| compound | symmetry | method | remark | magnetic moment [μB per atom] |
|---|---|---|---|---|
| CsMnReCl7 | P3m1 | r2SCAN+U | the magnetic order is undecided | 0.00 |
| Rb2MnF5 | P4/mmm | DFT-r2SCAN | - | 0.00 |
| Li2TeI6 | R-3 | optB86b-vdW | - | 0.00 |
| RhH2 | Pnnm | DFT-r2SCAN | - | 0.00 |
| ScRh2P | Pnma | DFT-PBE | - | 0.00 |
| Sc2Ni2Pb | P4/mbm | DFT-r2SCAN | - | 0.00 |
| ZnZrTe | P-3m1 | r2SCAN+rVV10 | - | 0.00 |
| Cu3MnO4 | Pnnm | DFT-r2SCAN | the magnetic order is undecided | 0.25 |
| GdNi3B | Pm-3m | DFT-r2SCAN | - | 1.65 |
| Rb2Lu2TeS3 | R3m | r2SCAN+rVV10 | - | 0.00 |
| V3Sb2 | C2/m | DFT-r2SCAN | - | 0.38 |
| Ag2TeI6 | Fdd2 | DFT-r2SCAN | - | 0.00 |